{"formula": "Au1 Nb1 Ta1 Zn1", "sg": "Cmm2", "xc": "DFT-r2SCAN", "3d orbital population per Zn atom (occupied states)": 9.9, "occupied Zn 3d band centre relative to EF [eV]": -7.55}
{"formula": "In2 Nb1 O8 Pa1", "sg": "Cmmm", "xc": "DFT-r2SCAN", "5f orbital population per Pa atom (occupied states)": 1.5, "protactinium 5f band centre (filled states only, valence band top at zero) [eV]": -1.86, "4d orbital population per Nb atom (occupied states)": 2.5, "niobium 4d band centre (filled states only, valence band top at zero) [eV]": -3.50, "2p orbital population per O atom (occupied states)": 4.8, "oxygen 2p band centre (filled states only, valence band top at zero) [eV]": -2.19}
{"formula": "I8 K3 Mn2", "sg": "R-3m", "xc": "r²SCAN+U+rVV10", "3p orbital population per K atom (occupied states)": 6.0, "occupied K 3p band centre relative to EF [eV]": -13.45, "3d orbital population per Mn atom (occupied states)": 5.3, "occupied Mn 3d band centre relative to EF [eV]": -3.71, "5p orbital population per I atom (occupied states)": 5.6, "occupied I 5p band centre relative to EF [eV]": -1.49}
{"formula": "Ce1 P2 Rb3 Se8", "sg": "P2_1/c", "xc": "r²SCAN+rVV10", "4p orbital population per Rb atom (occupied states)": 6.0, "rubidium 4p band centre (filled states only, valence band top at zero) [eV]": -11.20, "5d orbital population per Ce atom (occupied states)": 1.8, "4f orbital population per Ce atom (occupied states)": 1.2, "cerium 4f band centre (filled states only, valence band top at zero) [eV]": -0.17, "3p orbital population per P atom (occupied states)": 2.9}
{"formula": "C12H15FN2O4", "sg": "C2", "xc": "r²SCAN+rVV10", "2p orbital population per N atom (occupied states)": 3.4, "nitrogen 2p band centre (filled states only, valence band top at zero) [eV]": -5.75, "2p orbital population per F atom (occupied states)": 5.3, "fluorine 2p band centre (filled states only, valence band top at zero) [eV]": -4.74}
{"formula": "Al8 La7 O24 Y1", "sg": "Pm-3m", "xc": "DFT-r2SCAN", "5d orbital population per La atom (occupied states)": 1.1, "lanthanum 5d band centre (filled states only, valence band top at zero) [eV]": -2.72, "4f orbital population per La atom (occupied states)": 0.2, "lanthanum 4f band centre (filled states only, valence band top at zero) [eV]": -1.69, "4d orbital population per Y atom (occupied states)": 1.1, "yttrium 4d band centre (filled states only, valence band top at zero) [eV]": -2.55}
{"formula": "Lu1 O4 Pu2", "sg": "Fd-3m", "xc": "r²SCAN+U", "5d orbital population per Lu atom (occupied states)": 1.3, "occupied Lu 5d band centre relative to EF [eV]": -5.48, "4f orbital population per Lu atom (occupied states)": 14, "occupied Lu 4f band centre relative to EF [eV]": -5.10, "6d orbital population per Pu atom (occupied states)": 1.2, "occupied Pu 6d band centre relative to EF [eV]": -5.10}
{"formula": "Al1 Fe2 La1", "sg": "Pmma", "xc": "DFT-r2SCAN", "3p orbital population per Al atom (occupied states)": 2.2, "occupied Al 3p band centre relative to EF [eV]": -2.18}
{"formula": "B4 Mo1 U1", "sg": "Cmmm", "xc": "DFT-r2SCAN", "6d orbital population per U atom (occupied states)": 2.7, "occupied U 6d band centre relative to EF [eV]": -4.12, "5f orbital population per U atom (occupied states)": 2.8, "occupied U 5f band centre relative to EF [eV]": -1.12, "4d orbital population per Mo atom (occupied states)": 4.9, "occupied Mo 4d band centre relative to EF [eV]": -3.16}
{"formula": "Al1 Mg2 Pd2", "sg": "C2/c", "xc": "DFT-r2SCAN", "4d orbital population per Pd atom (occupied states)": 9.5, "occupied Pd 4d band centre relative to EF [eV]": -3.53, "3p orbital population per Al atom (occupied states)": 2.7, "occupied Al 3p band centre relative to EF [eV]": -3.12}
{"formula": "NiSO4·H2O", "sg": "C2/c", "xc": "r²SCAN+U", "2p orbital population per O atom (occupied states)": 5.0, "oxygen 2p band centre (filled states only, valence band top at zero) [eV]": -3.64}
{"formula": "C18H42N4O4", "sg": "P-1", "xc": "r²SCAN+rVV10", "2p orbital population per N atom (occupied states)": 4.2, "nitrogen 2p band centre (filled states only, valence band top at zero) [eV]": -4.47}
{"formula": "Cu1 La1 Pt1 Sn2", "sg": "P2_1/m", "xc": "DFT-r2SCAN", "5d orbital population per La atom (occupied states)": 2.1, "occupied La 5d band centre relative to EF [eV]": -2.36, "4f orbital population per La atom (occupied states)": 0.2, "occupied La 4f band centre relative to EF [eV]": -1.66, "5d orbital population per Pt atom (occupied states)": 9.0, "occupied Pt 5d band centre relative to EF [eV]": -3.76}
{"formula": "In7 Pt2 Sc1", "sg": "I4/mmm", "xc": "DFT-r2SCAN", "5p orbital population per In atom (occupied states)": 2.0, "occupied In 5p band centre relative to EF [eV]": -3.39}
{"formula": "Au1 Ga3 Zr2", "sg": "Cm", "xc": "DFT-r2SCAN", "4p orbital population per Ga atom (occupied states)": 2.4, "occupied Ga 4p band centre relative to EF [eV]": -3.45}
{"formula": "Fe3 Si4 Zr2", "sg": "Cmce", "xc": "DFT-r2SCAN", "4d orbital population per Zr atom (occupied states)": 3.3, "occupied Zr 4d band centre relative to EF [eV]": -2.73, "3d orbital population per Fe atom (occupied states)": 6.9, "occupied Fe 3d band centre relative to EF [eV]": -2.35, "3p orbital population per Si atom (occupied states)": 2.9, "occupied Si 3p band centre relative to EF [eV]": -4.05}